Simulation summary

Task: estimate the HSE06 hybrid DFT result for NaCl-type strontium monoxide.
Answer: calculated band gap 4.79 eV
In experiments on it, the band gap is 5.8 eV.

Q: What does HSE06 hybrid DFT give for Ca₃V₂O₇ (space group Cmc2₁, No. 36)?
A: The calculated band gap is 2.33 eV.

Q: What does HSE06 hybrid DFT give for ZnSc₂O₄ spinel?
A: The calculated band gap is 4.88 eV.

Task: estimate the r2SCAN meta-GGA result for the (301) surface of BaNi8As4 (space group I4/m) (no spin).
Answer: work function 4.17 eV